Calculated properties

Compound & Symmetry & System & Functional & Remark & Result \\
\hline
the reaction CH3CH2CH2CH* → CH3CH2CH2C* + H* on Si-terminated Mo3Si(110) & - & - & harmonic transition-state theory on optB88-vdW//rev-vdW-DF2 & the same calculation in rev-vdW-DF2 missed its lab check on barriers & log10 of the forward rate constant in s⁻¹ (200 °C) 9.9; log10 of the forward rate constant in s⁻¹ (300 °C) 10.5; log10 of the forward rate constant in s⁻¹ (400 °C) 10.9; log10 of the backward rate constant in s⁻¹ (300 °C, per site at unit coverages) 11.9 \\
SiMe3Cl adsorbed on bare α-MoO3(010) & - & coverage 0.77 per nm², intact & ωB97M-V//r2SCAN+rVV10 & not checked against measurements; at best metastable, as a reacted form is lower in r2SCAN+rVV10 & adsorption energy (negative if bound) -0.37 eV \\
gaseous Mg(SiH3)2 & - & name: bis(silyl)magnesium & binary-encounter-Bethe (BEB) theory on Hartree-Fock orbitals with an ωB97M-V threshold & not checked against measurements & total electron-impact ionization cross section at 10 eV 0.512 Å²; total electron-impact ionization cross section at 12 eV 1.48 Å²; total electron-impact ionization cross section at 15 eV 3.83 Å²; total electron-impact ionization cross section at 20 eV 7.19 Å²; total electron-impact ionization cross section at 30 eV 11.1 Å²; total electron-impact ionization cross section at 50 eV 12.9 Å² \\
reaction Zn(C$_2$H$_5$)$_2$(g) + Si$_2$H$_6$(g) → Zn(C$_2$H$_5$)(SiH$_3$)(g) + SiH$_3$CH$_2$CH$_3$(g) & - & - & r2SCAN-D4//ωB97X-D3(BJ) & not checked against measurements & reaction enthalpy at 298 K -40.5 kJ/mol \\
C2H4 adsorbed on Si-terminated PtSi(011) (axes b < a < c) & - & - & r2SCAN+rVV10//rev-vdW-DF2 & the same calculation in rev-vdW-DF2 missed its lab check on binding energies & harmonic free energy of adsorption at 10 Pa (200 °C) -0.85 eV; harmonic free energy of adsorption at 10 Pa (300 °C) -0.59 eV; harmonic free energy of adsorption at 10 Pa (400 °C) -0.34 eV \\
amorphous Al$_2$O$_3$ bearing 7.2 fluorine atoms per square nanometer & - & F atom (bonded to W; one of 3 alike) of intact adsorbed WF6, surface coverage 0.90 nm⁻² & HSE06 ΔSCF on r2SCAN+rVV10 geometries & not checked against measurements; one small patch, and a learned potential made the glass; the surface is metastable, as it has a lower form; a bond of the surface opens; less sure, as electrons probably drifted into a level that the hole pulls down & core-level F 1s binding-energy shift (relative to F bonded to W in gaseous WF6) -0.98 eV \\
Zr in place of Hf at the 180° domain wall on (010) in polar orthorhombic (Pca21) Hf0.5Zr0.5O2 & - & with the tetragonal pattern kept and the polar layers in register, cations ordered in planes that alternate along c, charge 0, defect at (0, 0, 0) of the non-polar parent's cell, one defect per 53 Å² of wall & HSE06 on r2SCAN+rVV10 geometries & not checked against measurements & binding energy to the wall (positive if they attract) 0.020 eV; size of its energy difference between the two domains 0.001 eV \\
the gas-phase dissociative ionization e⁻ + W(CO)2(NO) → W(CO)2⁺ + NO + 2 e⁻ & - & - & ωB97M-V//ωB97X-D3(BJ) & not checked against measurements; unsure, as CCSD(T) disagrees; a ground state's spin is unsure & thermochemical threshold energy at 0 K 10.05 eV \\
reaction Sr(OH)$_2$(g) + e⁻ → Sr(OH)(g) + OH⁺(g) + 2e⁻ & - & - & r2SCAN-D4//ωB97X-D3(BJ) & not checked against measurements & thermochemical threshold energy at 0 K 17.35 eV \\
H diffusion within the Σ5 symmetric tilt grain boundary with (310) boundary plane and [001] tilt axis in fcc Rh & - & - & DFT-PBEsol & the same calculation in r2SCAN missed its lab check & segregation energy from its most stable site in bulk Rh (negative if bound) -0.34 eV \\
Sc3OsC4 & C2/m & r2SCAN structure, axes b < c < a & LAK + Boltzmann transport with a constant mean free path & the same calculation in r2SCAN missed its lab check; may not be converged; so anisotropic that a polycrystal's value can lie far from the mean & ordinary weak-field Hall coefficient at 295 K (negative if electron-like) (averaged over directions) 1.77 ×10⁻¹⁰ m³/C \\
titanium nitride & #225 & uniaxial strain ⊥ (110), zero transverse strain & DFT-r2SCAN & run without spin, though a magnetic state lies lower at the highest stress; past the first instability in r2SCAN & distance between the Ti-N neighbours that the load stretches most (at 27% tensile strain) 2.418 Å; distance between the Ti-N neighbours that the load stretches most (at 30% tensile strain) 2.454 Å; distance between the Ti-N neighbours that the load stretches most (at 33% tensile strain) 2.489 Å; distance between the Ti-N neighbours that the load stretches most (at 36% tensile strain) 2.525 Å; distance between the Ti-N neighbours that the load stretches most (at 39% tensile strain) 2.562 Å \\
amorphous Ga2O3 & - & O atom (bonded to 3 Ga; 3.47 Å from the defect) at interstitial H (charge +1; as a hydroxyl; nearest metals Ga at 2.4 Å, Ga at 2.5 Å, Ga at 2.7 Å, Ga at 3.1 Å and Ga at 3.3 Å) & DFT-r2SCAN & such values missed their lab check; a learned potential made the glass; includes a lasting rearrangement of the glass & quadrupole coupling C_Q of ¹⁷O 6.96 MHz; field-gradient asymmetry η 0.25 \\
Ta(NH$_3$)I$_3$/ε-TaN(10$\bar{1}$1) (N-terminated surface) & - & - & r2SCAN+rVV10//rev-vdW-DF2 & the same calculation in rev-vdW-DF2 missed its lab check; some starts fell apart, so it may be short-lived & formation energy (against Ta(s), HI(g), NH3(g) and H2(g)) -7.93 eV \\
CoCl$_2$ surface with (10$\bar{1}$4) orientation & - & reaction Co* + 2 Cl* + 2 H2(g) → Co vacancy + CoH2(g) + 2 HCl(g) at a top Co atom (originally bonded to 5 Cl), 1.49 nm² surface cell & RPBE//r2SCAN+rVV10 & r2SCAN+rVV10 missed its lab check on which materials etch & overall reaction energy per atom removed 3.94 eV \\
step in which adsorbed CH$_3$NC(CH$_3$)O and adsorbed O react to give adsorbed CH$_3$C(O)NCH$_2$ and adsorbed OH on Ir(111) & - & - & rev-vdW-DF2 & not checked against measurements & reaction energy (each species adsorbed separately) 0.18 eV \\
gas-phase reaction HfEt3 → HfEt2 + Et & - & - & PBE0-D3(BJ) & - & Hf-C distance to the leaving ligand in the reactant 2.184 Å; total Wiberg-Mayer bond order to the leaving ligand 0.89; relaxed force constant of the bond that breaks 175 N/m; Bader charge on the leaving ligand in the reactant -0.57 e; electronic dissociation energy to unrelaxed fragments 330 kJ/mol \\
gaseous NbO(OMe)2⁺ & - & singlet, cation of: dimethoxooxoniobium & ωB97X-D3(BJ) & - & shortest Nb-O distance (center to ligand) 1.669 Å; longest Nb-O distance (center to ligand) 1.823 Å; smallest O-Nb-O angle 107 degrees; largest O-Nb-O angle 111 degrees \\
GaN(0001) with Ga on-top site coverages θ(NH$_2$) = 0.75 and θ(NH$_3$) = 0.25 & - & band of the Ga-N stretch of NH3 bonded to Ga (3 modes per cell), cell area 1.0 nm² & rev-vdW-DF2 & the slab has an unscreened polarization field & mean length of the stretching bonds 2.009 Å \\
reactant-side complex (gas-phase addition, MoO$_2$I$_2$ + H$_2$O → MoO(OH)$_2$I$_2$) & - & spin-zero state & ωB97M-V//ωB97X-D3(BJ) & not checked against measurements & enthalpy at 298 K relative to the separated reactants -35.4 kJ/mol \\
gaseous SbMe2(NHMe) & - & name: dimethyl(methylamido)antimony & ωB97X-D3(BJ) & - & Hirshfeld charge on the Sb atom 0.33 e; least positive Hirshfeld charge on one methyl ligand -0.10 e; most positive Hirshfeld charge on one methyl ligand -0.09 e; Hirshfeld charge on the methylamido ligand -0.15 e \\
single In adatom on a free-standing pristine 1T-ZrS$_2$ monolayer & - & - & rev-vdW-DF2 on r2SCAN+rVV10 geometries & the same calculation in r2SCAN+rVV10 missed its lab check; may not be converged & energy relative to the free atom (at the transition state for passing through) 2.44 eV \\
hydroxylated ($\bar{1}$11) surface of monoclinic HfO$_2$ with 2.3 terminal and 2.3 bridging OH groups per nm² & - & surface Hf atom (bonded to 6 O, and to Cl of the adsorbate; 1.9 Å below the adsorbate-free surface's top heavy atom) beside intact adsorbed Cl2, surface coverage 0.76 nm⁻² & r2SCAN ΔSCF on r2SCAN+rVV10 geometries & its lab check passed, but had no case like this; its calibration, in a metal, may not carry over; less sure for a transition metal in a compound & core-level Hf 4f7/2 binding energy (from the vacuum level of the adsorbate-free surface, calibrated to one measured line) 21.52 eV \\
C2/m β-Ga$_2$O$_3$ with 2.78% Se-for-O substitution (1.6×10²¹ dopants per cm³) & - & periodic array of neutral dopants, site beside 3 Ga (1 of them tetrahedral), at the undoped r2SCAN lattice, no spin-orbit coupling & HSE06 on r2SCAN geometries & not checked against measurements; other states lie between the host-like edges & calculated gap between the doped cell's filled and empty bands (at the sampled k-points) 3.194 eV \\
InGaZnO$_4$ (amorphous, quench rate = 270 K/ps) & - & Zn atom (bonded to 4 O; 3.94 Å from the defect) at an O vacancy (charge 0; the missing O was bonded to 2 Ga and 1 Zn; nearest metals Zn at 1.6 Å, Ga at 1.8 Å, Ga at 1.8 Å, Zn at 3.2 Å and In at 3.4 Å) & HSE06 on r2SCAN geometries & such values missed their lab check; a learned potential made the glass & quadrupole coupling C_Q of ⁶⁷Zn -19.6 MHz \\
formation of Ga(CH$_2$)(CH$_3$)$_2$ and CH$_4$ from Ga(CH$_3$)$_3$ and CH$_3$ via gas-phase abstraction & - & - & ωB97X-D3(BJ) & - & C-H distance (reacting bond in the first reactant) 1.10 Å; C-H Mayer bond order (reacting bond in the first reactant) 0.95; Hirshfeld charge on the Ga in the first reactant 0.52 e; Hirshfeld charge on the C at the reaction site in the first reactant -0.29 e \\
silicon adatom on the mixed palladium–silicon termination of Fe$_2$P-type Pd$_2$Si(10$\bar{1}$0) & - & bulk-truncated surface, most stable termination & DFT-r2SCAN & not checked against measurements; the crystal distorts easily, so it may depend on the cell & magnitude of the saddle's imaginary frequency (along [001]) 1.3 THz \\
otherwise H-covered 4H-SiC(000-1) with bilayer steps & - & reaction C3H8(g) → CH(CH3)2* + H* (dissociative adsorption; CH(CH3)2 goes to the Si atom and H to the C atom) at an atom of a step's edge and a top atom bonded to it (bare Si and bare C), 2.62 nm² cell & rev-vdW-DF2//r2SCAN+rVV10 & not checked against measurements & adsorption energy before reaction (negative if bound) -0.37 eV; reaction energy (from the separated reactants to the product) -2.11 eV \\
titanium aluminide & #123 & H trapped at a vacancy of Ti, H adjacent to 3 Ti and 2 Al & DFT-r2SCAN & run without spin, though r2SCAN would give the crystal moments & shortest H-Ti distance 1.93 Å; shortest H-Al distance 1.96 Å; distance of H from the nearest ideal Al site (an occupied one) 1.89 Å; distance of H from the nearest vacated Ti site 2.0 Å \\
Si(100)-(2×1), with one NH2 and one H on each dimer, and every NH2 on the same side of the row & - & etch step (*Si)2(*SiH)Si(NH2) + H2O(g) → (*Si)2(*SiH)Si(OH) + NH3(g) (H2O replacing NH2), 1.18 nm² cell & r2SCAN+rVV10 & - & length of the new Si-O bond in the product 1.66 Å \\
wurtzite zinc oxide & #186 & Co dopant on a Zn site (Co$_\text{Zn}$), 0 charge state, S = 3/2, near-C3v symmetry & DFT-HSE06 & - & net spin on all the Co atoms 2.73 electrons; net spin on all the O atoms 0.25 electrons; net spin on all the Zn atoms 0.02 electrons \\
CH$_2$CHC on Ru(0001) & - & - & optB88-vdW//rev-vdW-DF2 & the same calculation in rev-vdW-DF2 missed its lab check & formation energy (against CH4(g) and H2(g)) 2.32 eV \\